DFT results

With DFT-HSE06, we obtain for Ti₃Si₄C₇ (space group R3m, rhombohedral) (+2% biaxial strain in (10-10), no Poisson relaxation) a calculated smallest direct gap of 1.966 eV, a total energy per atom referenced to zero strain of 13.79 meV atom⁻¹ and a mean in-plane stress σ∥ (positive = tensile) of 9.306 GPa. Calculations on Mg₂ZnS₃ (space group P-3m1, trigonal) (same cell size and shape as Mg₂ZnSe₃) with SCAN yield a calculated smallest direct gap of 2.316 eV. Calculations on Au₂SiTe₃ (space group Cmc2₁, orthorhombic) with HSE06+D3 yield a calculated smallest direct gap of 2.020 eV. Calculations on Pt2GeO6 (space group C2/m) with ωB97X yield a calculated smallest direct gap of 8.840 eV. Calculations on Al₂BP₂As (space group I-4m2, tetragonal) (-0.8% isotropic strain within the (001) plane) with MGGAC yield a calculated smallest direct gap of 1.661 eV. Calculations on Ca₅Au₂O₈ (space group I4/mmm, tetragonal) with DFT-HSE06 yield a calculated smallest direct gap of 2.931 eV. Calculations on PtSnS₂Se (space group C2/m, monoclinic) with optB88-vdW yield a calculated smallest direct gap of 0.915 eV. Calculations on Ca₂C₃ (space group C2/m, monoclinic) with DFT-r2SCAN yield a calculated smallest direct gap of 1.506 eV. Calculations on KSrAs (space group F-43m) (on the lattice of KSrP) with GW (G₀W₀@HSE06) yield a calculated smallest direct gap of 2.663 eV. With HISS, we obtain for KAgSiF₆ (space group P312, trigonal) (same cell size and shape as RbAgSiF₆) a calculated smallest direct gap of 6.311 eV. With r²SCAN+rVV10, we obtain for CuAgZnSiSTe₃ (space group P1, triclinic) (+1.6% isotropic strain within the (001) plane) a calculated smallest direct gap of 0.519 eV. Calculations on Rb₂TlI₃ (space group Immm, orthorhombic) (-1.5% isotropic strain within the (001) plane) with HISS+SOC yield a calculated smallest direct gap of 3.767 eV, a total energy per atom referenced to zero strain of 1.444 meV atom⁻¹ and a mean in-plane stress σ∥ (positive = tensile) of -0.329 GPa.